A Fe substitutional on Zn in ZnAu2F8 (P21/c) was studied in r2SCAN with HSE06 band edges, where its zero phonon line (hole capture at charge 0) equals 2.26 eV, its relaxation energy (hole capture at charge 0) equals 0.36 eV, its mean phonon energy (hole capture at charge 0) equals 61 meV, its lower bound on the Huang Rhys factor (hole capture at charge 0) equals 5.9, its classical barrier to nonradiative capture (hole capture at charge 0) equals 2.49 eV and its emission peak if radiative (hole capture at charge 0) equals 1.90 eV.

The Ca-Nb pair (Ca(Hf)–Nb(Hf)) in monoclinic HfO2 (P21/c) was studied in HSE06 (remark: the host may rearrange around Ca_Hf–Nb_Hf(+1); the host may rearrange around Ca_Hf(0)), where its binding energy (positive if they attract) (Ca_Hf(0) + Nb_Hf(+1) → Ca_Hf–Nb_Hf(+1)) equals 0.14 eV.